rev-vdW-DF2 gives a nanosheet of GeBi2Te4 (R-3m) (1 layer thick) a mean nearest-neighbour (NN) spacing of 3.033 angstrom, a distance between the outermost atomic planes of 11.06 angstrom and a length of lattice vector a of 4.331 angstrom.